We ran PBE0-D3(BJ)//ωB97X-D3(BJ) on the gas-phase ligand exchange MoF6 + SiCl4 → MoClF5 + SiCl3F (remark: not checked against measurements) and found that its enthalpy change of the reaction at 298 K is -21.5 kJ/mol.
When a Co atom occupying a Hf lattice site in monoclinic HfO2 (charge +2, spin 3/2, about C1 symmetry, nucleus: O with 1 Co at 1.93 Å and 3 Hf at 2.22 to 2.67 Å, 1.93 Å from the atom with the most spin) is calculated with r2SCAN on HSE06 geometries (remark: a lower, rearranged state exists; the ground state is unsure), the oxygen-17 quadrupole coupling constant (QCC) is -4.03 MHz and the Voronoi spin population of the atom is 0.176 electrons.
We ran HSE06 on r2SCAN geometries on interstitial Ru in amorphous Hf2Si2O5N2 (defect charge 0, energetically preferred site of each cell, arithmetic mean over cells) (remark: not checked against measurements; a learned potential made the glass) and found that its solution energy relative to a free Ru atom is -2.83 eV.
When RuO4 adsorbed on a full inhibitor layer of benzotriazole (bound by benzotriazole → C6H4N3* + ½ H2; 4.7 per nm²) on bare Cu(111) (1.48 nm² cell) is calculated with transition-state theory on optB88-vdW//r2SCAN+rVV10 (remark: not checked against measurements; it binds more strongly between the inhibitors; the adsorbed precursor is ionized, so this holds only at about one per cell; with estimated vibrations), the Ea(molecular desorption, 250 °C) in the Arrhenius rate law is 0.65 eV, the log10 k_des (k_des in s⁻¹) for desorption of the intact molecule at 150 °C is 7.7, the log10 k_des (k_des in s⁻¹) for desorption of the intact molecule at 250 °C is 9.2 and the log10 k_des (k_des in s⁻¹) for desorption of the intact molecule at 350 °C is 10.2.
We ran ωB97M-V/SMD//B3LYP-D4 on acidic Si–C hydrolysis (cluster: Si(OSiH3)2(OH)-CH3, model for: low-k SiCOH, etchant: aq. H3O⁺) (1 M etchant, +3 explicit H2O, dissociative route) (remark: this method missed its lab check; in ωB97M-V/SMD it lies below a neighboring minimum, so is no barrier from that side; probably too high, as the hydronium must stay beside the bond) and found that its Gibbs energy of the second transition state relative to the separated reactants (Si-C forms and H transfer, 25 °C) is 182.9 kJ/mol.
When a single K adatom on free-standing graphene containing a reconstructed V2(555-777) divacancy (TS for passing through the sheet) is calculated with r2SCAN+rVV10, the vertical distance from the sheet midplane is 0.05 Å, the Bader effective charge of K, positive for electron loss is 0.77 e, the Hirshfeld spin population of K, N↑ − N↓ is 0.03 μB, the total spin moment of the cell is 1 μB, the d_min(K–C) is 2.24 Å and the deformation energy of the sheet is 10.65 eV.
We ran ωB97M-V/SMD//B3LYP-D4 on the TS2 structure on the Ga–As cleavage pathway of Ga(OH)2(H2O)-AsH2 (a molecular model of GaAs) reacting with H3PO4 in water (3 further explicit waters, etchant at 1 mol/L, a path on which the metal first binds the new group; at this point: 2 H transfers) and found that its Wiberg bond index of the Ga–As bond to the leaving group is 0.82, its IAO charge on the central Ga atom is 1.13 e and its intrinsic atomic orbital (IAO) charge of the departing arsenic is 0.13 e.
When the reaction Ru(dmbd)(CO)3 → Ru(dmbd)(CO)2* + CO* (Ru(dmbd)(CO)3 = tricarbonyl(2,3-dimethylbutadiene)ruthenium) on clean Ru(0001) (1.01 nm² supercell) is calculated with optB88-vdW//r2SCAN+rVV10 (remark: not checked against measurements), the reaction energy from the separated reactants to the adsorbed products, with the surface annealed is -3.80 eV.
We ran HSE06 hybrid DFT on a vacancy of Si in zinc-blende SiGe in F-43m (an ordered alloy, net spin 3 μB at charge -1 and 2 μB at charge -2) (remark: the spin is unsure; such values missed their lab check) and found that its PL FWHM (0 K, electron capture, initial charge -1) is 0.05 eV and its emission linewidth at 0 K for hole capture by the -2 charge state is 0.11 eV.
When the gas-phase reaction MoH2Cp2 + B(OH)(OSiH3)2 → MoH(OB(OSiH3)2)Cp2 + H2 (second reactant: a molecular model of boron's hydroxyl; surface modeled: silica) is calculated with PW6B95-D3(BJ)//ωB97X-D3(BJ) (remark: not checked against measurements), the enthalpy change of the reaction at 298 K is 1.5 kJ/mol.
We ran PBEsol + transition-state theory with r2SCAN vibrations on Cu3Al in Pmmn, No. 59 (stoichiometric, a < b) (remark: the same calculation in r2SCAN missed its lab check on diffusion in compounds; leaves out a mechanism that could be faster; a lower path may exist) and found that its activation energy for net-transport (non-tracer) diffusion of whole formula units along the a axis at 300 °C is 2.21 eV, its log10[Df.u. (cm² s⁻¹)] for net mass transport, not tracer diffusion, at 100 °C, ∥ a is -30.9, its log10[Df.u. (cm² s⁻¹)] for net mass transport, not tracer diffusion, at 300 °C, ∥ a is -20.4 and its log10[Df.u. (cm² s⁻¹)] for net mass transport, not tracer diffusion, at 400 °C, ∥ a is -17.5.
When the gas-phase dissociative ionization e⁻ + LaCl2(NMe2) → LaCl2⁺ + NMe2 + 2 e⁻ is calculated with ωB97M-V//ωB97X-D3(BJ) (remark: not checked against measurements), the thermochemical reaction threshold ΔE(0 K) is 9.63 eV.
We ran ωB97M(2)//PBE0-D3(BJ) on the gas-phase reaction Si(iBu)4 → SiH(iBu)3 + Me2C=CH2 (remark: not checked against measurements) and found that its reaction enthalpy ΔHr at T = 298 K is 108.7 kJ/mol.
When an isolated Nb⁰–I⁰ atom pair (energetically lowest electronic state obtained) is calculated with scalar-relativistic r2SCAN, the energy of the next electron configuration found above the lowest at 1.4 Å separation is 0.09 eV, the energy of the next electron configuration found above the lowest at 1.5 Å separation is 0.32 eV, the energy of the next electron configuration found above the lowest at 1.6 Å separation is 0.28 eV, the energy of the next electron configuration found above the lowest at 1.8 Å separation is 0.05 eV, the energy of the next electron configuration found above the lowest at 2 Å separation is 0.46 eV and the energy of the next electron configuration found above the lowest at 2.2 Å separation is 0.37 eV.
We ran HSE06 on r2SCAN geometries on an O atom (bonded to 2 Ga and 1 Zn; 3.69 Å from the defect) at interstitial H (charge -1; as H on metal; nearest metals Zn at 1.6 Å, Ga at 2.0 Å, Zn at 3.0 Å, Zn at 3.1 Å and In at 3.2 Å) in underdense amorphous InGaZnO4 of density 5.53 g/cm³ (remark: such values missed their lab check; a learned potential made the glass; usually not the lowest form at this charge) and found that its ¹⁷O quadrupole coupling C_Q (eQV_zz/h) is 4.39 MHz.
When F at a subsurface interstitial site of the Ni/Si-terminated NiSi(111) surface (axes b < a < c, the most weakly bound atom of an adsorbed layer of 5.2 F atoms/nm² (4 per cell), with the others left on the surface, most stable site up to 2.15 Å deep) is calculated with rev-vdW-DF2 (remark: metastable, as a structure with another adatom moved lies lower), the Δz of F from the topmost clean-surface atoms (positive outward) is -2.46 Å, the closest fluorine–silicon contact distance is 1.72 Å, the closest fluorine–nickel contact distance is 2.12 Å, the distance between F and its nearest F neighbour in the adsorbed layer is 4.48 Å and the AIM atomic charge q_F is -0.90 e.
We ran ωB97M-V//ωB97X-D3(BJ) on the gas-phase silylation AlH(CH3)2 + Si2Cl6 → Al(SiCl3)(CH3)2 + SiHCl3 (remark: not checked against measurements; a far lower saddle may exist) and found that its H(TS) − H(separated reactants) at 298 K on the singlet (S = 0) surface is 55.5 kJ/mol.
When a Ga atom (neighbours O at 1.86, 1.89, 1.93, 1.98 and 2.14 Å; nearest metal Ga at 2.73 Å; 2.39 Å from the defect) at an O vacancy holding two H (charge +1; as two H on metals; the missing O was bonded to 2 Ga and 2 Zn; nearest metals Ga at 2.0 Å, Zn at 2.0 Å, Zn at 2.3 Å, Ga at 2.4 Å and Ga at 3.3 Å) in amorphous Ga-Zn oxide (Ga:Zn = 5:1) is calculated with LAK on r2SCAN geometries (remark: a learned potential made the glass; the isotropic part lacks core polarization; this form is never the stable one in HSE06), the isotropic average Tr(A)/3 of the ⁶⁹Ga hyperfine tensor is -63.0 MHz, the principal value of A(⁶⁹Ga) with the smallest magnitude is -61.4 MHz, the ⁶⁹Ga hyperfine principal value (intermediate in magnitude) is -62.3 MHz and the ⁶⁹Ga hyperfine coupling Azz (largest-magnitude principal value) is -65.3 MHz.
We ran r2SCAN meta-GGA on an O atom (bonded to 2 In and 2 Zn; 3.82 Å from the defect) at interstitial H (charge +1; as a hydroxyl; nearest metals Zn at 2.4 Å, Zn at 2.5 Å, Ga at 2.6 Å, In at 2.7 Å and In at 2.8 Å) in non-crystalline In–Ga–Zn oxide with [In]:[Ga]:[Zn] = 4:2:3 (remark: not checked against measurements; a learned potential made the glass; without the cell's charged background, about 0.2 eV higher per unit of positive charge; with the core hole its sign may differ) and found that its initial-state O 1s core-level binding energy shift relative to the O average in the defect-free film is 0.31 eV and its initial-state contribution to the O 1s binding energy shift, referenced to the same atom with no defect present is 0.08 eV.
We ran scalar-relativistic r2SCAN on an isolated pair of neutral P and S atoms (lowest electronic state found) and found that its energy of the next electron configuration found above the lowest at 0.125 Å separation is 0.94 eV, its energy of the next electron configuration found above the lowest at 0.15 Å separation is 0.83 eV, its energy of the next electron configuration found above the lowest at 0.35 Å separation is 0.05 eV, its energy of the next electron configuration found above the lowest at 0.45 Å separation is 0.70 eV, its energy of the next electron configuration found above the lowest at 0.5 Å separation is 0.08 eV and its energy of the next electron configuration found above the lowest at 0.8 Å separation is 0.43 eV.
When the 11 O atoms (those within 4 Å of the defect) at interstitial H (charge -1; as H on metal; nearest metals Zn at 1.7 Å, In at 1.8 Å, Zn at 2.7 Å, Zn at 2.8 Å and Zn at 2.8 Å) in amorphous In-Zn-O with In:Zn = 1:1 is calculated with r2SCAN meta-GGA (remark: not checked against measurements; a learned potential made the glass; usually not the lowest form at this charge; without the cell's charged background, about 0.2 eV higher per unit of positive charge), the average initial-state O 1s core-level binding energy shift relative to the same atoms in the defect-free structure is -0.20 eV.
When a substrate-free Hf0.5Zr0.5O2 film 8 cation layers thick, cut parallel to the (110) plane of the monoclinic P21/c crystal (Hf and Zr ordered on alternate planes, bare 2×1 slab) is calculated with r2SCAN+rVV10 (remark: not checked against measurements), the average bond length d_avg in cation layer 1 counted from the side where the vacuum level is higher is 2.070 Å, the average bond length d_avg in cation layer 2 counted from the side where the vacuum level is higher is 2.129 Å, the average bond length d_avg in cation layer 3 counted from the side where the vacuum level is higher is 2.125 Å, the average bond length d_avg in cation layer 4 counted from the side where the vacuum level is higher is 2.131 Å, the average bond length d_avg in cation layer 5 counted from the side where the vacuum level is higher is 2.131 Å and the average bond length d_avg in cation layer 6 counted from the side where the vacuum level is higher is 2.125 Å.
When the formation of RuH(CH2CHCHCH2)(SiH3)(CO)2 from Ru(CH2CHCHCH2)(CO)2 and SiH4 by gas-phase oxidative addition is calculated with transition-state theory with Eckart tunneling on PW6B95-D3(BJ)//ωB97X-D3(BJ) (remark: the same calculation in ωB97M-V missed its lab check on rates; in ωB97M-V at 300 °C it's limited by collisions, so only an upper bound; a far lower saddle may exist; overstated, as the saddle lies below the reactants; may be far slower at low pressure), the base-10 logarithm of the limiting high-pressure rate constant k∞ in cm³ molecule⁻¹ s⁻¹ at 100 °C is -9.4, the base-10 logarithm of the limiting high-pressure rate constant k∞ in cm³ molecule⁻¹ s⁻¹ at 200 °C is -9.3, the base-10 logarithm of the limiting high-pressure rate constant k∞ in cm³ molecule⁻¹ s⁻¹ at 300 °C is -9.3 and the base-10 logarithm of the limiting high-pressure rate constant k∞ in cm³ molecule⁻¹ s⁻¹ at 400 °C is -9.4.
When the reaction (EtCp)* → cyclo[C(CHCH3)CHCHCHCH]* + H* on Ru/Si-terminated CsCl-type RuSi(110) is calculated with RPBE//rev-vdW-DF2, the Ea from the adsorbed reactant is 0.57 eV.
We ran r2SCAN meta-GGA on W at the coincidence interface of Ru(0001) with TiN(001) (one solute atom per 1.01 nm², matched at 16:11 surface cells, rotated by 4.3°, TiN strained by 3.1% and -0.2%) (remark: not checked against measurements; an idealized interface, with no sites tried inside the TiN) and found that its free-surface segregation energy of a solute from a substitutional site in bulk Ru to the TiN fracture surface (negative if bound) is 5.26 eV.
We ran PBEsol on rescaled r2SCAN geometries on Cl trapped at a vacancy of Ta in Ta2N in P-31m, No. 162 (remark: not checked against measurements; the lowest interstitial has a host atom off its site, which may take a high barrier to reach) and found that its log10 of the vacancy-to-host-atom ratio at which half of the chlorine is trapped at 100 °C is -62.0, its log10 of the vacancy-to-host-atom ratio at which half of the chlorine is trapped at 400 °C is -34.7 and its log10 of the vacancy-to-host-atom ratio at which half of the chlorine is trapped at 800 °C is -22.1.
We ran r2SCAN+rVV10 on a 3-atom Rh cluster on monolayer h-BN (lowest form found, unreacted with the surface) (remark: this method missed its lab check) and found that its binding energy per atom relative to isolated adatoms (positive = bound) is 1.39 eV, its single-atom removal energy, referenced to an isolated adatom on the surface is 2.44 eV, its energy per metal atom referenced to the bulk phase of the metal is 3.40 eV and its Eb = (E_slab + n E_atom − E_cluster/slab)/n is 2.39 eV.
When an O atom (bonded to 1 In, 1 Ga and 2 Zn at 1.86 to 2.43 Å) in non-crystalline In–Ga–Zn oxide with [In]:[Ga]:[Zn] = 5:1:3 (sample 1, generated by quenching, no defect introduced) is calculated with LAK on r2SCAN geometries (remark: such values missed their lab check; a learned potential made the glass), the ¹⁷O quadrupole coupling C_Q (eQV_zz/h) is -2.69 MHz.
We ran ωB97X-D3(BJ) on gaseous AlH2Ph⁺ (doublet, cation of: dihydrido(phenyl)aluminium) and found that its zero-point vibrational energy (ZPVE) is 2.783 eV.
When the reaction [C6H5S]* + Ru(tmm)(CO)3 → [C6H5S]Ru(tmm)(CO)2* + CO (Ru(tmm)(CO)3 = tricarbonyl(trimethylenemethane)ruthenium) at a full inhibitor layer of benzenethiol (bound by PhSH → C6H5S* + ½ H2; 2.8 per nm²) on pristine (100) surface of TiN (1.78 nm² supercell) is calculated with rev-vdW-DF2//r2SCAN+rVV10 (remark: not checked against measurements; a higher saddle may lie on the way; a spectator ligand has slipped on or left its metal; an unconfirmed saddle), the ETS relative to the separated reactants is 1.10 eV.
When Rh on C's site in 3C-SiC in F-43m (charge +1) is calculated with r2SCAN meta-GGA, the Rh displacement from the ideal lattice site is 0.00 Å.
When the (5 4 -1) surface of RuAl in Pm-3m, No. 221 (off-cut from (110), not reconstructed) is calculated with LDA on rescaled PBEsol geometries (remark: not checked against measurements), the specific surface energy is 2.82 J m-2.